gaseous Co(C7H10N2)2(C8H5F3NO)2 (C7H10N2 has SMILES CN(C)c1ccncc1, C8H5F3NO has SMILES [O-]C(=Cc1ccccn1)C(F)(F)F), from the crystal with space group P-1, 1 formula unit per primitive cell / r2SCAN on an unrelaxed geometry taken from a crystal / energy of the S = 1/2 state relative to the S = 3/2 state: 34 kJ/mol / energy of the S = 5/2 state relative to the S = 3/2 state: 233 kJ/mol